DFT results

PBEsol gives a sheet of 3R-MoS2 (space group R3m) (1 layer) a theoretical electronic band gap of 1.77 eV.

PBEsol predicts that Fe3Co3IrIn (space group Pmmm) has a Co–neighbour distance averaged over the 8 closest atoms of 2.528 Å.

PET-OMat-S (machine-learned potential) predicts that trigonal TaMoN₂(101̄0) surface (space group P3̄m1) (film thickness 4.9 Å) has a γ_surf of 1.73 J/m^2.

r²SCAN gives PdNiSi2 (space group P21/m) a density of electronic states g(E) within roughly 0.4 eV on either side of the Fermi level of 0.304 states/eV per atom.

PET-OMAD-S (machine-learned potential) predicts that orthorhombic Ti₃VCN (space group Imm2) has a polycrystalline shear modulus in the Voigt-Reuss-Hill approximation of 101.9 GPa, an E_VRH of 254.8 GPa, a Voigt-Reuss-Hill Poisson ratio ν_VRH of 0.250, a longitudinal sound velocity vl (polycrystalline) of 7.806 km/s, an isotropic aggregate VS of 4.504 km/s and a Debye temperature from elastic constants of 647.6 K.

MACE-MPA-0 (machine-learned potential) predicts that the point defect Cd_Te⁰ (site 1 of 2) in rhombohedral Be₃CdS₂Te₂ (space group R3m) (pure-element reservoirs, 32-atom supercell) has a formation enthalpy of 2.78 eV.

Measurements on MoO3 (Pnma) find an ionisation energy of 9.5 eV. PBE gives a sheet of MoO3-II (space group P21/m) (1 layer) an ionization potential of 8.45 eV.

r²SCAN gives hexagonal rhenium(VI) oxide (space group P6₃22) (ε_biaxial = +1.5%, strain plane (0001)) a density of electronic states g(E) within roughly 0.4 eV on either side of the Fermi level of 0.256 states/eV per atom.

PBEsol+D3 predicts that a sheet of skippenite (Bi2Se2Te) (space group R-3m) (1 layer) has an ionization potential of 5.92 eV.

r²SCAN gives a two-dimensional crystal of rhombohedral dibismuth triselenide (2-layer) an electron affinity (EA) of 5.00 eV.

PBEsol gives tetragonal KCoMnAs₂ (space group I4̄m2) a magnetic moment of 0.29 μ_B/atom.

PBE0@PBE gives monoclinic CsBSe₃(0 0 1) surface (space group P2₁/c) (film thickness 5.9 Å) an electron affinity (EA) of 2.20 eV.

vdW-DF gives trigonal ordered Ga₀.₅Al₀.₅N(112̄0) surface (space group P3m1) (film thickness 6.3 Å) an electron affinity (EA) of 3.51 eV.

r²SCAN gives Al substituting for Si in GeSiO4 (space group Cmmm) (1 in 8) a unit cell dimension a of 6.074 Å, a unit cell dimension b of 6.114 Å, a c of 2.781 Å, a ⟨dNN⟩ (dopant site, 6-fold coordination) of 1.877 Å and a volume change per atom of 0.941 %.

PBE gives monoclinic HfWO₄(0 0 1) surface (space group P2₁/c) (film thickness 5.1 Å) a theoretical minimum direct band gap of 1.069 eV.

PET-OMAD-S (machine-learned potential) gives Zr2SiGe (space group P21/m) a bulk modulus of 131 GPa.

PBE gives the (11-20) surface of CdZnSSe (space group P3m1) (4.1 Å film) an average nearest-neighbor distance of 2.362 Å, an extent of the slab's atomic coordinates along the surface normal of 2.422 Å and a shortest interatomic distance of 2.281 Å.

PBE+D4 predicts that a neutral Al interstitial in GaAl4As3Sb2 (space group Cm) (30-atom cell) has a theoretical energy of the lowest unoccupied state relative to the highest occupied state of 0.000 eV.

PET-OMat-S (machine-learned potential) predicts that the point defect V_Te⁰ (site 2 of 3) in monoclinic ordered GaTe₀.₃₇₅Se₀.₃₇₅S₀.₂₅ (space group Pm) (pure-element reservoirs, 32-atom supercell) (remark: doubtful: it includes the strain energy of another functional's geometry) has a formation enthalpy of 1.84 eV.

r²SCAN gives the point defect Co_Fe in a sheet of H₂FeO₂ (substituted fraction x = 1/7) (remark: doubtful: the moment doesn't fit the electron count, so bands are partly filled on this k-mesh) a M_tot per cell of 27.22 μB and a largest atomic spin magnetic moment of 3.720 μB.

r²SCAN gives cubic TiCo(1 1 0) surface (space group Pm3̄m) (film thickness 6.2 Å) (remark: doubtful) a density of electronic states g(E) within roughly 0.2 eV on either side of the Fermi level of 0.597 states/eV per atom, a spin polarization ratio near the Fermi energy of -3.28 % and a largest atomic spin magnetic moment of 1.185 μB.

In the lab, bulk KCl (phase not stated) shows a band gap of 8.5 eV (77 K). PBE0@PBE gives B2 muriate of potash(1 1 0) surface (film thickness 15.9 Å) a theoretical electronic band gap of 6.29 eV.

r²SCAN gives monoclinic ordered Hf₀.₅Ti₀.₅NbC₂(0 1 0) surface (space group C2/m) (film thickness 6.3 Å) a density of electronic states g(E) within roughly 0.2 eV on either side of the Fermi level of 0.458 states/eV per atom.

PBEsol+D3 gives tetragonal ordered CsI₀.₅Br₀.₅ (space group P4/mmm) a V/N of 41.9 Å³ per atom.